compound  space group  system  functional  remark  result
monoclinic hafnium oxide  -  N at an interstitial site next to F replacing O (N_{i}–F_{O}), charge +1, spin 1/2, on the O site with 3 Hf at a mean 2.08 Å, about C1 symmetry, nucleus: Hf with 7 O at 2.04 to 2.31 Å and 1 N at 2.78 Å, 2.78 Å from the atom with the most spin  DD-PBE0 on HSE06 geometries  this charge is never the stable one  ∫(ρ↑ − ρ↓) dV over the atom's Voronoi cell 0.003 electrons
h-boron nitride  P6_3/mmc  P replacing B (P_{B})  r2SCAN+rVV10 with HSE06 band edges  an unsure finite-size correction; the host's gap may be too narrow  (+2/+1) level relative to the valence band maximum 1.23 eV; (+2/+1) level's depth below the conduction band minimum 4.29 eV
wurtzite Al0.75Sc0.25N with Be on 2.08% of the cation sites and O on 2.08% of the anion sites  -  zero stress, one Al35Sc12BeN47O special quasirandom structure (SQS)  r2SCAN+rVV10  -  mean Z*⊥(N), perpendicular to c -2.69 e; average Born effective charge of N along the c axis -2.86 e; mean Z*⊥(O), perpendicular to c -2.24 e; average Born effective charge of O along the c axis -2.45 e
180-degree domain wall on (10-10) in R3c-phase LiTaO3  -  X-wall, +1% biaxial strain in the basal plane  r2SCAN+rVV10  not checked against measurements; the cell's two walls differ  DW energy 86.4 mJ/m²; domain-wall migration barrier per unit area 11.5 mJ/m²; electric field at which the barrier to whole-wall motion vanishes at 0 K 2.0 MV/cm
AlH(CH3)2 on Al-terminated RuAl(100) with 22.3 Ru atoms per nm² preadsorbed  -  periodic surface cell of 1.07 square nanometres  rev-vdW-DF2  this method missed its lab check on clean surfaces; a bond is so stretched that an adsorbate may be little more than its pieces; the program warned about an electronic state; an adsorbed state may be short-lived; it may split as it lands; the layer is metastable  E_ads (negative if bound) -4.26 eV; ΔΔE_ads vs. clean surface (positive = weaker binding) -2.26 eV
gas-phase dissociative electron attachment e⁻ + Si(NHMe) → Si + NHMe⁻  -  -  ωB97M-V//ωB97X-D3(BJ)  not checked against measurements  thermochemical threshold at 0 K 3.80 eV
gas-phase reaction GeCl3(O2CH) → GeHCl3 + CO2  -  -  ωB97M(2)//PBE0-D3(BJ)  not checked against measurements  298 K reaction enthalpy -2.2 kJ/mol
a-Al2O3 with a surface OH coverage of 7.2 per nm²  -  reaction C2H5O* + H2 → C2H6O + H* at a full inhibitor layer of iodoethane (bound by EtI + H* → C2H5* + HI; 4.5 per nm²), 1.11 nm² periodic slab model  r2SCAN+rVV10  one patch of a glass that a learned potential made; the slab has a lower form  zero-point energy correction to the transition-state energy relative to the separated reactants 0.15 eV